Simulation summary

Si: the Si(001) surface with 1 Cl and 2 F added, and 1 Si removed, structure 5e0a46; DFT-r2SCAN; energy relative to the starting structure: -0.08 eV
HfO2: monoclinic HfO2 with 3 C, 1 F and 1 H added, and 3 O removed, in charge state +2, structure 98a513; PBEsol; energy relative to the starting structure: 0.02 eV